Calculations on PdSnS₃ [C2/m] with r²SCAN+rVV10 yield a closest Pd–S contact distance of 2.35 angstrom and a closest Sn–S contact distance of 2.39 angstrom.